First-principles data

outward diffusion of N at the Al-terminated Al3Ti(110) surface (the most weakly bound atom of an adsorbed layer of 5.7 N atoms/nm² (4 per cell), with the others left on the surface, from its most stable site 2.15 to 5 Å deep to that up to 2.15 Å deep) was studied in rev-vdW-DF2 (remark: not checked against measurements; a lower route may have been missed), where its ZPE-uncorrected overall barrier equals 0.87 eV, its zero-point energy correction to the barrier equals -0.02 eV and its pre-exponential factor at 300 °C equals 6.4e+12 s⁻¹.
Within r2SCAN on r2SCAN+rVV10 geometries, an O atom (bonded to H and O; donating an H bond to F) of intact adsorbed H2O2 on amorphous Al2O3 with 7.2 F per nm² (coverage 0.90 per nm²) (remark: one small patch, and a learned potential made the glass; the surface is metastable, as it has a lower form; a bond of the surface opens; less sure, as electrons probably drifted into a level that the hole pulls down) is found to have a Bader charge on core-ionised O, counting the hole's positive charge of -0.29 e and a number of electrons gained by the adsorbate on core-hole formation from Bader analysis, which overestimates the charge transfer of 0.24.
Within PBE0-D3(BJ) on r2SCAN+rVV10 geometries, the reaction Si-O + NH3 → Si-NH2 + H-O of one molecule with one Si-O bond in a-Hf2Si2O5N2 (single representative site, bond length 1.59 Å, bond angle 129° at the leaving O, nearest neighbors 4 O for the attacked Si and 1 Si and 1 Hf for the leaving O) (remark: a learned potential made the glass; the highest of 2 saddles; a higher saddle may lie on the way) is found to have a calculated band gap E_g at Γ for the transition structure of 5.29 eV.
the gas-phase ligand exchange Mo((CH3)3CN)2(N(CH3)2)2 + SiH(CH3)3 → MoH((CH3)3CN)2(N(CH3)2) + Si(CH3)3(N(CH3)2) was studied in transition-state theory with Eckart tunneling on ωB97M-V//ωB97X-D3(BJ) (remark: not checked against measurements), where its common logarithm of the limiting high-pressure reaction probability per collision at 100 °C equals -17.4, its common logarithm of the limiting high-pressure reaction probability per collision at 200 °C equals -15.5, its common logarithm of the limiting high-pressure reaction probability per collision at 300 °C equals -14.2 and its common logarithm of the limiting high-pressure reaction probability per collision at 400 °C equals -13.2.
Within DD-RSH-CAM, the Sn_Te defect in BiSbTe3 (No. 10) (ordered alloy, 2n site, 1 Sb + 2 Bi nearest neighbours at a mean 3.04 Å) (remark: a further charge may be stable; this method missed its lab check) is found to have a lowest stable charge state of -2 e.
A Ga atom (bonded to 4 O; 3.37 Å from the defect) at interstitial H (charge -1; as a hydroxyl; nearest metals Zn at 2.5 Å, Zn at 2.6 Å, Ga at 2.7 Å, Zn at 2.7 Å and Ga at 2.7 Å) in gallium zinc oxide (amorphous, 1 Ga per 2 Zn) was studied in HSE06 on r2SCAN geometries (remark: such values missed their lab check; a learned potential made the glass; metals trap two of the electrons, and in HSE06 such forms are almost never as stable as charge +1; includes a lasting rearrangement of the glass), where its gallium-71 quadrupolar coupling C_Q equals -10.4 MHz.
1L AgLaP2S6 (CuInP2S6 prototype) (2×1 supercell search minimum, cell fixed to the polar form, space group P1) was studied in r2SCAN+rVV10 (remark: not checked against measurements; only roughly relaxed, and may have returned to the polar or another known form), where its total-energy difference E_tot − E_tot(polar) equals -94 meV per 10-atom cell, its absolute value of the vacuum-level step across it equals 0.12 V and its geometric thickness (between the outermost planes of atomic centers) equals 4.03 Å.
Within ωB97X-D3(BJ), the product complex of the gas-phase ligand exchange MoI4 + Zn(C2H5)2 → Mo(C2H5)I3 + Zn(C2H5)I (triplet) is found to have a d(Zn–I) for the bond formed by the reaction of 2.62 Å and a Mayer bond index of the Zn-I bond that the reaction creates of 0.54.
Within r2SCAN+rVV10, polar o-HfO2 with 6.25% of the cations replaced by Sr and 3.12% of the O sites left vacant as compensation (in-plane lattice fixed to the polar phase's (111) plane at -2% biaxial strain, most stable orientation of this phase, one Hf30Sr2O62 special quasirandom structure) is found to have an effective number of nearest neighbors of Sr of 6.4, a mean bond length of strontium atoms of 2.445 Å, an effective number of nearest neighbors of Hf of 6.5, a mean bond length of hafnium atoms of 2.110 Å, an effective number of nearest neighbors of O of 3.3 and a mean bond length of oxygen atoms of 2.113 Å.
Within DFT (r2SCAN), an O atom (bonded to 4 In; 2.95 Å from the defect) at an O vacancy (charge +2; the missing O was bonded to 2 In and 1 Ga; nearest metals Ga at 2.1 Å, In at 2.5 Å, In at 2.7 Å, In at 3.1 Å and In at 3.2 Å) in amorphous In-Ga oxide (In:Ga = 3:1) (remark: not checked against measurements; a learned potential made the glass; without the cell's charged background, about 0.2 eV higher per unit of positive charge; with the core hole its sign may differ) is found to have an initial-state chemical shift of the O 1s binding energy from its mean in the defect-free film of 0.35 eV and an initial-state O 1s core-level binding energy shift relative to the same atom in the defect-free structure of 0.22 eV.
An O atom (bonded to 2 Si of the surface) of reacted H2O2 (split into H2O (with no bond to the surface) and O (on Si)) on Si(111), with one Cl on each top Si atom (coverage 0.87 per nm²) was studied in HSE06 ΔSCF on r2SCAN+rVV10 geometries (remark: other products may be lower), where its O 1s core ionization energy (relative to the vacuum level of the surface with no adsorbate, calibrated using one experimental peak) equals 536.74 eV.
The etch step F2(g) → F (on a further Ge and a further Ge) + F (on the site's neighbour Ge), with the surface's Ge-Ge parted (the first reaction of F2 near the Ge-Ge back bond of (*Ge)2(*GeF)GeF) on fluorine-passivated Ge(100)-2×1 surface with one fluorine atom on each dimer atom (computational cell spanning 1.28 nm² in the surface plane) was studied in r2SCAN+rVV10 (remark: not checked against measurements), where its pre-reaction adsorption energy (negative = favorable) equals -0.27 eV and its reaction energy ΔE_r (product relative to isolated reactants) equals -4.77 eV.
Within DFT (r2SCAN), P at the W(001)/TiN(001) coincidence interface (1 solute per 0.80 nm², 8:9 surface unit cell match, twist angle 45°, TiN strain -0.2% and -0.2%) (remark: not checked against measurements; an idealized interface, with no sites tried inside the TiN) is found to have a minimum segregation energy over all sites, relative to a substitutional site in bulk W (negative if bound) of -3.31 eV.
The Ba_Hf defect in CdI2-type hafnium disulfide was studied in hybrid DFT (HSE06) (remark: a lower state may be missing), where its lowest stable charge state equals -2 e.
Within HSE06 on r2SCAN geometries, an O atom (bonded to 3 In and 1 Zn; 3.37 Å from the defect) at an O vacancy (charge 0; the missing O was bonded to 1 Ga and 3 Zn; nearest metals Zn at 1.6 Å, Ga at 1.7 Å, Zn at 2.3 Å, Zn at 2.5 Å and In at 3.2 Å) in a-InGaZnO (In:Ga:Zn = 3:2:1) (remark: such values missed their lab check; a learned potential made the glass) is found to have an oxygen-17 quadrupolar coupling C_Q of -2.46 MHz.
SiH2CH3 adsorbed on Si-terminated PtSi(011) (axes b < a < c) precovered with 7.6 F per nm² (1.58 nm² cell) was studied in rev-vdW-DF2 (remark: the surface itself rearranges; the layer rearranges into a lower form than its reference; may include a further rebuilding of the surface), where its shortest adsorbate-to-substrate Si–Pt bond distance equals 2.51 Å, its C–H bond distance in the adsorbate equals 1.10 Å, its C–Si bond distance in the adsorbate equals 1.87 Å and its Si–H bond distance in the adsorbate equals 1.49 Å.
An O atom (bonded to 2 Ga and 1 Zn; 3.44 Å from the defect) at interstitial H (charge +1; as a hydroxyl; nearest metals Ga at 2.3 Å, Ga at 2.6 Å, Ga at 2.7 Å, Ga at 3.1 Å and Ga at 3.3 Å) in gallium zinc oxide (amorphous, 2 Ga per 1 Zn) was studied in HSE06 on r2SCAN geometries (remark: such values missed their lab check; a learned potential made the glass; includes a lasting rearrangement of the glass), where its oxygen-17 quadrupolar coupling C_Q equals 6.85 MHz.
Within rev-vdW-DF2//r2SCAN+rVV10, the ligand transfer O* + WOF4 → O-WOF3* + F*, which hands F to a top Zn atom (originally bonded to 3 O) on ZnO(10-10) (wurtzite, P6_3mc, bare surface) (simulation cell with a 1.34 nm² cross-section parallel to the surface) (remark: not checked against measurements; a higher saddle may lie on the way) is found to have an E_a from the adsorbed state of 0.63 eV, an energy of the transition state relative to the isolated reactants of -1.47 eV and a reverse activation energy of 0.20 eV.
Within DFT (r2SCAN), an O atom (bonded to 1 In, 1 Ga and 2 Zn; 3.30 Å from the defect) at an O vacancy holding one H (charge +1; as H on metal; the missing O was bonded to 1 Ga and 3 Zn; nearest metals Zn at 1.8 Å, Zn at 1.8 Å, Zn at 2.2 Å, Ga at 2.7 Å and Zn at 3.3 Å) in amorphous In-Ga-Zn oxide (In:Ga:Zn = 1:1:2) (remark: such values missed their lab check; a learned potential made the glass) is found to have an oxygen-17 quadrupolar coupling C_Q of 2.87 MHz and a quadrupolar asymmetry parameter η_Q of 0.36.
the reaction CH3OH* → CH2OH* + H* on Ru(10-15) precovered with 2.2 tmm per nm² (1.35 nm² cell, tmm: trimethylenemethane) was studied in harmonic transition-state theory on rev-vdW-DF2 (remark: this method missed its lab check on clean surfaces' barriers; the layer rearranges into a lower form than its reference; the layer has a lower arrangement that the search missed; the barrier may be far too high, as the path may not begin at the reactant's lowest pose; counts from the reactant's rearranged layer; the top may be too high, as its layer is in a higher form than the reactant's; the search may have missed a lower arrangement of the layer), where its log10 k_fwd (s⁻¹) at 200 °C equals 6.4, its log10 k_fwd (s⁻¹) at 300 °C equals 7.3, its log10 k_fwd (s⁻¹) at 400 °C equals 8.0 and its lg(k_rev/s⁻¹) at 300 °C, site-normalised, unit coverages equals 3.9.
A surface O atom (bonded to 3 Hf, and to Si of the adsorbate; 1.4 Å below the adsorbate-free surface's top heavy atom) beside intact adsorbed SiH3(NMe2) on monoclinic HfO2(-111) hydroxylated to 2.3 bridged and 2.3 terminal OH groups/nm² (adsorbed at an areal density of 0.76/nm²) was studied in r2SCAN ΔSCF on r2SCAN+rVV10 geometries (remark: its lab check passed, but had no case like this), where its O 1s core ionization energy (relative to the vacuum level of the surface with no adsorbate, calibrated using one experimental peak) equals 535.69 eV, its O 1s BE shift from the substrate signal equals 0.49 eV, its initial-state component of the O 1s binding energy shift with respect to the substrate line equals 0.15 eV and its core-hole screening contribution to the O 1s BE shift relative to the substrate signal equals 0.34 eV.
CH3CHO(a) → CH3CO(a) + H(a) on the Pt(111) facet was studied in r2SCAN+rVV10//rev-vdW-DF2 (remark: the same calculation in rev-vdW-DF2 missed its lab check), where its forward activation barrier from the adsorbed reactant equals 0.14 eV and its transition-state energy relative to the gas-phase reactant equals -0.78 eV.
CHCCHCHC adsorbed on Al-terminated Ni2Al3(10-11) was studied in r2SCAN+rVV10//rev-vdW-DF2 (remark: the same calculation in rev-vdW-DF2 missed its lab check), where its formation energy w.r.t. CH4(g) + H2(g) equals 5.92 eV.
gaseous IrCp(CO)(NCMe) (name: (acetonitrile)(carbonyl)(cyclopentadienyl)iridium) was studied in ωB97M-V//ωB97X-D3(BJ), where its cation energy change on optimisation from the neutral molecule's geometry (cation isomerises) equals -1.37 eV.